Simulation summary

Q: What does HISS give for C_O in hexagonal La2O3 (spin magnetic moments of 1 and 2 μB in charge states +1 and 0, respectively, metastable in charge state +1) (remark: one charge is never the lowest (negative U); a lower electronic state was found; such values missed their lab check)?
A: The vertical PL energy, conduction band electron captured by the defect at q = +1 is 2.76 eV and the vertical absorption energy for exciting an electron from the defect at charge 0 to the conduction band is 4.41 eV.

Q: What does r²SCAN give for an O atom (bonded to 2 In and 1 Ga; 3.96 Å from the defect) at an O vacancy (charge +2; the missing O was bonded to 2 In and 1 Ga; nearest metals In at 1.6 Å, Ga at 2.6 Å, In at 2.6 Å, Ga at 3.1 Å and Ga at 3.6 Å) in amorphous In-Ga oxide (In:Ga = 1:2) (remark: such values missed their lab check; a learned potential made the glass; includes a lasting rearrangement of the glass)?
A: The ¹⁷O QCC (C_Q) is 4.24 MHz and the η (EFG) is 0.37.

Q: What does G0W0@ωB97X-D3(BJ)//ωB97X-D3(BJ) give for gaseous C6H5Br (name: bromobenzene)?
A: The binding energy of occupied level 13, counted from the highest, with levels of like energy grouped is 19.6 eV.

Task: estimate the optB88-vdW//rev-vdW-DF2 result for C2H2* → CHC* + H* on Ru/Si-terminated CsCl-type RuSi(110) with 14.4 Si/nm² preadsorbed (A = 0.97 nm²) (remark: not checked against measurements; the surface itself rearranges; an adsorbed state may be short-lived).
Answer: energy change of the surface reaction, each species adsorbed on its own 0.72 eV

Q: What does RPBE give for an ordered alloy with Ni on 1 of 16 Mo sites in Mo (Im-3m) (neutral Mo15Ni cell of symmetry Pm-3m, in tension along [100], other stresses relaxed)?
A: The true tensile stress at 11.9% strain is 21.8 GPa, the true tensile stress at 12.5% strain is 21.7 GPa, the true tensile stress at 13.1% strain is 21.4 GPa, the true tensile stress at 13.8% strain is 20.9 GPa and the true tensile stress at 15% strain is 19.7 GPa.

Q: What does r²SCAN give for an O atom (bonded to 2 In and 1 Ga; 3.27 Å from the defect) at an O vacancy holding one H (charge +1; as H on metal; the missing O was bonded to 2 In and 2 Ga; nearest metals Ga at 1.9 Å, In at 2.3 Å, Ga at 2.5 Å, In at 2.8 Å and Ga at 3.6 Å) in amorphous In-Ga-Zn-O (In:Ga:Zn = 2:3:1) (remark: not checked against measurements; a learned potential made the glass; without the cell's charged background, about 0.2 eV higher per unit of positive charge; with the core hole its sign may differ)?
A: The O 1s binding energy shift in the initial-state approximation, relative to the O mean in the pristine film is 0.13 eV and the ΔEB(O 1s, initial state) with respect to the same site in the defect-free cell is 0.31 eV.

Task: estimate the r²SCAN+rVV10 result for K_i in zinc blende CdTe (F-43m).
Answer: net atomic charge of K from Bader analysis, defect charge state +1 0.70 e

Q: What does ωB97M-V//ωB97X-D3(BJ) give for the gas-phase dissociative ionization e⁻ + V(OH)(OEt)3 → V(OH)(OEt)2⁺ + OEt + 2 e⁻ (remark: not checked against measurements; a structure keeps a stray imaginary mode)?
A: The Eth (thermochemical, 0 K) is 10.21 eV.

Task: estimate the r²SCAN on HSE06 geometries result for a nearest-neighbor Sc_Ga–Cd_Ga pair in wurtzite GaN (charge 0, spin 1/2, about Cs symmetry, nucleus: Sc with 4 N at 2.04 to 2.07 Å, part of the defect, 5.2 Å from the atom with the most spin) (remark: transition-metal guests' couplings missed their lab check).
Answer: isotropic ⁴⁵Sc hyperfine coupling constant A_iso 7.05 MHz and (A∥ − a_iso)/2 for the ⁴⁵Sc nucleus 1.91 MHz

Task: estimate the LAK on r²SCAN geometries result for GaSb (F-43m) at a substitutional S doping level of 5.5×10²⁰ cm⁻³ (Sb-site dopant fraction x = 3.12%) (periodic dopant array, charge state q = 0, cell fixed to the undoped r2SCAN+rVV10 lattice, no SOC) (remark: the same calculation in HSE06 missed its lab check).
Answer: rigid-band blue shift of the absorption edge of the undoped host at the same electron density 0.501 eV, optical mass m_opt of the unperturbed host bands filled to the same electron concentration 0.178 m_0 and rigid-band unscreened plasma energy of the pristine host at equal electron density 2.06 eV

Q: What does ωB97M-V//r²SCAN+rVV10 give for the reaction Cd* + 2 F* + 2 pyridine(g) → Cd vacancy + CdF2(py)2(g) (py = pyridine) at a top Cd atom (originally bonded to 7 F) on (111) CdF2 (cell area 1.50 nm²) (remark: not checked against measurements)?
A: The overall ΔE per removed atom is 2.86 eV.

Q: What does PBEsol on r²SCAN geometries give for Na_i in MoC (P-6m2) (remark: not checked against measurements)?
A: The solution energy of Na relative to bulk Na is 10.66 eV.

Task: estimate the r²SCAN result for AlP (F-43m) at a substitutional C doping level of 7.6×10²⁰ cm⁻³ (Al-site dopant fraction x = 3.12%) (periodic charge-neutral doping, pristine r2SCAN lattice constants, SOC not included) (remark: not checked against measurements; one dopant per cell can't show mixed charge states).
Answer: number of free carriers each dopant contributes to the host bands 0.00

Task: estimate the transition-state theory on r²SCAN+rVV10 with PBEsol's prefactor result for an isolated Fe adatom at the A-type step (square microfacet) of Hf(0001) (remark: this method missed its lab check on barriers; functionals disagree on its spin; the slab's magnetism may be an artefact; only a scale, as the barrier is under 3 kT).
Answer: terrace hopping rate per path at 250 °C 7e+11 s⁻¹ and terrace hopping rate per path at 400 °C 1.2e+12 s⁻¹

Q: What does HSE06 give for a nearest-neighbor Sc_Zr–Ga_Zr pair in monoclinic ZrO2 (P2_1/c) (charge -1, spin 1/2, about C1 symmetry, nucleus: O with 3 Zr at 2.05 to 2.20 Å, 2.73 Å from the atom with the most spin) (remark: this charge is never the stable one)?
A: The Fermi contact hyperfine coupling a_iso of ¹⁷O is -9.84 MHz, the ¹⁷O anisotropic hfi parameter (A∥ − a)/2 is -7.52 MHz, the spin-up minus spin-down electron count in the atom's Voronoi cell is 0.042 electrons, the Ns↑ − Ns↓ in the atom's PAW sphere is 0.002 electrons and the Np↑ − Np↓ in the atom's PAW sphere is 0.038 electrons.

Task: estimate the HSE06-D3(BJ)//r²SCAN+rVV10 result for the etch step *OH + *OH → *O + H2O(g) (H2O forming from OH and a neighbouring OH; once the site has reacted with 2 HCl) on bare β-Ga2O3(010) (1.37 nm² cell) (remark: not checked against measurements; a higher saddle may lie on the way; includes a rearrangement after desorption; the initial surface may have a lower form; the saddle covers only a later part of the step; the surface is metastable, as it has a lower form).
Answer: effective barrier (largest energy rise from an earlier to a later state along the pathway, including desorption) 2.44 eV